Simulation summary

DFT (PBE) run on Mn2Fe4CdGe (R-3m, #166) finished: formation energy = 0.22 eV/atom
MACE-MPA-0 (machine-learned potential) run on ordered Ga0.75Al0.25Sb0.125As0.875 (P3m1, #156) finished: formation energy = -0.35 eV/atom
r2SCAN meta-GGA run on CdSe (P63/mmc, #194) finished: formation energy = -0.66 eV/atom [measured: CdSe (P63mc): formation enthalpy = -136 kJ/mol]
DFT-LDA run on HfTiSO (P3m1, #156) finished: formation energy = -2.23 eV/atom